Simulation summary

Within r2SCAN, rutile tin dioxide (space group P4$_{2}$/mnm) (remark: doubtful: it includes the strain energy of another functional's geometry) is found to have an energy relative to the Pa-3 structure of -97.79 meV/atom. MgF2 (space group Imma) (started as C2/m) was studied in AM05 (remark: doubtful: it includes the strain energy of another functional's geometry), where its energy relative to the Pa-3 structure equals 33.46 meV/atom. Within revTPSS, MgO$_{2}$ (magnesium peroxide) (space group I4$_{1}$/amd) (remark: doubtful: it includes the strain energy of another functional's geometry) is found to have an energy relative to the Pa-3 structure of 966.6 meV/atom. CuBr (copper(I) bromide) (space group P6$_{3}$/mmc) was studied in GFN1-xTB (tight binding), where its energy relative to the Pa-3 structure equals 57.19 meV/atom. Within PBE, wurtzite gallium phosphide (space group P6$_{3}$mc) is found to have an energy relative to the Pa-3 structure of -154.9 meV/atom. cubic hafnium oxide was studied in PBEsol, where its energy relative to the Pa-3 structure equals -91.10 meV/atom. PtBi2 (space group P-3m1) (started as P-3m1) was studied in PBEsol (remark: doubtful: it includes the strain energy of another functional's geometry), where its energy relative to the Pa-3 structure equals 38.59 meV/atom. MnTe$_{2}$ (manganese ditelluride) (space group P6$_{3}$/mmc) was studied in LDA (VWN) (remark: doubtful: it includes the strain energy of another functional's geometry), where its energy relative to the Pa-3 structure equals -10.74 meV/atom.